r2SCAN run on Au3AsSe4 in I-42m finished: mass per unit volume = 7.961 g/cm^3, mean NN distance = 2.515 angstrom, a = 5.904 angstrom, unit-cell parameter c = 11.75 angstrom, mean separation ⟨d⟩ between gold and its 4 closest neighbors = 2.579 angstrom
r2SCAN+D3(BJ)+SOC run on AgIrLa2 in P4/mmm finished: ΔE_f = -0.44 eV atom⁻¹
SevenNet-l3i5+D3(BJ) (machine-learned potential) run on Zr2HfSiC4 in P3m1, (11-20) plane strained biaxially by -1.5% finished: average volume per atom = 14.6 Å^3/atom
LAK run on AlGaInBSb4 in Pm finished: calculated band gap = 0.00 eV
PBEsol run on BaSrNi4 in Immm (remark: doubtful: the average over energy may be far from the value at the Fermi level itself, and can even change the other way) finished: DOS within ~0.2 eV of E_F = 1.312 states/eV per atom
PBEsol run on Ga2Zn3Se6 in R3, uniaxial [0001] strain of +2%, laterally clamped finished: lowest optical-branch frequency at the BZ center (negative for an imaginary mode) = 53.10 1/cm
r2SCAN0+SOC run on SnGe2Si5 in Pmm2 finished: calculated E_g^dir = 1.609 eV
HSE06 run on HZnOF in Pnma, shear strain of +3% between the [100] and [010] directions finished: calculated band gap = 4.77 eV [experiment: unstrained HZnOF (Pna21): optical gap = 3.6 eV (298 K, direct transition assumed, UV-Vis Tauc plot)]
PBEsol run on GaCu2BaS4 in I-42m finished: ΔE_f = -0.86 eV atom⁻¹
HSE06 run on YLa3O8 in Cm finished: ΔE_f = -3.00 eV atom⁻¹
r2SCAN run on SnCdCuAgSe3S in P1 finished: mean separation ⟨d⟩ between sulfur and its 4 closest neighbors = 2.453 angstrom
r2SCAN run on Sc4As3S in Cmmm finished: a = 7.658 angstrom, lattice parameter b = 10.82 angstrom, unit-cell parameter c = 3.828 angstrom, mass per unit volume = 4.571 g/cm^3, mean NN distance = 2.704 angstrom